Q: What does DFT-r2SCAN give for full-Heusler Co₂MnSn (at 600 kelvin)?
A: The cubic-to-harmonic force ratio in percent at classical thermal displacements is 22, the percent of heat-carrying phonon scattering due to four-phonon processes is 16 and the coherences' conductivity κC as a percentage of total lattice thermal conductivity is 3.

Q: What does r2SCAN+rVV10 give for MgIn2Te4 in R-3m (at 300 K)?
A: The cubic-to-harmonic force ratio in percent at classical thermal displacements is 21, the percent of heat-carrying phonon scattering due to four-phonon processes is 16 and the coherences' conductivity κC as a percentage of total lattice thermal conductivity is 2.

Q: What does DFT-r2SCAN give for Mg3SbN in Pm-3m (at 300 K)?
A: The cubic-to-harmonic force ratio in percent at classical thermal displacements is 14, the percent of heat-carrying phonon scattering due to four-phonon processes is 10 and the coherences' conductivity κC as a percentage of total lattice thermal conductivity is 3.

Task: estimate the DFT-r2SCAN result for B2 Bi1 O6 Sc1 in No. 148 (at 600 kelvin).
Answer: cubic-to-harmonic force ratio in percent at classical thermal displacements 20, percent of heat-carrying phonon scattering due to four-phonon processes 16 and coherences' conductivity κC as a percentage of total lattice thermal conductivity 27

Q: What does r2SCAN+U give for F3 Mo1 in No. 167 (at 600 kelvin)?
A: The cubic-to-harmonic force ratio in percent at classical thermal displacements is 28, the percent of heat-carrying phonon scattering due to four-phonon processes is 20 and the coherences' conductivity κC as a percentage of total lattice thermal conductivity is 12.

Q: What does r2SCAN+rVV10 give for Au2 Ba1 S4 Sn1 in No. 23 (at 300 kelvin)?
A: The cubic-to-harmonic force ratio in percent at classical thermal displacements is 21, the percent of heat-carrying phonon scattering due to four-phonon processes is 13 and the coherences' conductivity κC as a percentage of total lattice thermal conductivity is 7.

Task: estimate the DFT-r2SCAN result for Be3 O4 Zn1 in No. 121 (at 300 kelvin).
Answer: cubic-to-harmonic force ratio in percent at classical thermal displacements 14, percent of heat-carrying phonon scattering due to four-phonon processes 3 and coherences' conductivity κC as a percentage of total lattice thermal conductivity 1

Task: estimate the r2SCAN+rVV10 result for Ge1 In4 Sb2 Te1 in No. 121 (at 600 kelvin).
Answer: cubic-to-harmonic force ratio in percent at classical thermal displacements 27, percent of heat-carrying phonon scattering due to four-phonon processes 30 and coherences' conductivity κC as a percentage of total lattice thermal conductivity 5

Task: estimate the DFT-r2SCAN result for Ge1 Ru2 Zr1 in No. 225 (at 600 kelvin).
Answer: cubic-to-harmonic force ratio in percent at classical thermal displacements 15, percent of heat-carrying phonon scattering due to four-phonon processes 22 and coherences' conductivity κC as a percentage of total lattice thermal conductivity 2

Task: estimate the r2SCAN+rVV10 result for DyCl3 in Cmcm (at 600 K).
Answer: cubic-to-harmonic force ratio in percent at classical thermal displacements 24, percent of heat-carrying phonon scattering due to four-phonon processes 13 and coherences' conductivity κC as a percentage of total lattice thermal conductivity 11

Task: estimate the r2SCAN+U result for hübnerite (MnWO₄) (at 600 kelvin).
Answer: cubic-to-harmonic force ratio in percent at classical thermal displacements 21, percent of heat-carrying phonon scattering due to four-phonon processes 10 and coherences' conductivity κC as a percentage of total lattice thermal conductivity 16

Task: estimate the DFT-r2SCAN result for Fe1 P4 in No. 20 (at 300 kelvin).
Answer: cubic-to-harmonic force ratio in percent at classical thermal displacements 12, percent of heat-carrying phonon scattering due to four-phonon processes 4 and coherences' conductivity κC as a percentage of total lattice thermal conductivity 0.00

Task: estimate the r2SCAN+rVV10 result for As2 Ba2 Zn1 in No. 72 (at 600 kelvin).
Answer: cubic-to-harmonic force ratio in percent at classical thermal displacements 29, percent of heat-carrying phonon scattering due to four-phonon processes 10 and coherences' conductivity κC as a percentage of total lattice thermal conductivity 17

Q: What does DFT-r2SCAN give for Ba2 C2 F3 O6 Y1 in No. 60 (at 600 kelvin)?
A: The cubic-to-harmonic force ratio in percent at classical thermal displacements is 20, the percent of heat-carrying phonon scattering due to four-phonon processes is 25 and the coherences' conductivity κC as a percentage of total lattice thermal conductivity is 46.

Q: What does DFT-r2SCAN give for Ca2 O8 Se3 in No. 2 (at 600 kelvin)?
A: The cubic-to-harmonic force ratio in percent at classical thermal displacements is 22, the percent of heat-carrying phonon scattering due to four-phonon processes is 26 and the coherences' conductivity κC as a percentage of total lattice thermal conductivity is 48.

Q: What does DFT-r2SCAN give for CaRh2O4 in Fd-3m (at 300 K)?
A: The cubic-to-harmonic force ratio in percent at classical thermal displacements is 15, the percent of heat-carrying phonon scattering due to four-phonon processes is 4 and the coherences' conductivity κC as a percentage of total lattice thermal conductivity is 5.